Calculated properties

* rhombohedral CaS₂O₆ (space group No. 146), ultrathin sheet, 1 monolayer: DFT-LDA cleavage energy 0.14 J/m2
* trigonal Ca₂Ni₃CuSi₂ (space group No. 156), neutral interstitial nitrogen, 32 atoms/cell: r²SCAN density of states within about 0.4 eV of the Fermi level 0.460 states/eV per atom
* C15 LuRh₂ (space group No. 227), neutral lutetium vacancy, 24 atoms/cell: r²SCAN density of states within about 0.4 eV of the Fermi level 0.740 states/eV per atom
* trigonal Mo₂C (101̄0) (space group No. 162), 9.0-Å-thick slab: r2SCAN+SOC work function 4.46 eV [measured: Mo2C (phase not stated): work function = 4.74 eV]
* BaIr4Ge6 (space group I-42m), (001) surface, 9.0 Å film: r2SCAN+rVV10+SOC work function 4.17 eV
* tetragonal Sc₁₂ZrAl₃ (space group No. 123), neutral aluminum interstitial, supercell size: 32 atoms, reference: pure elements: r²SCAN formation energy 1.51 eV
* 2H ε-GaSe, chromium on the gallium site (site 1 of 2), 1 in every 16 substituted: r2SCAN+D3(BJ) lattice constant a 3.769 Å, lattice constant c 15.88 Å, mean distance from the doped site to its 4 nearest neighbours 2.444 Å, change in volume per atom -0.586 %
* monoclinic CdC₂N₂S₂ (space group No. 15): PET-MAD-S 1.6 (machine-learned potential) formation energy 0.02 eV/atom [measured: CdC2N2S2 (phase not stated): formation enthalpy = 12.43 kcal/mol (298 K)]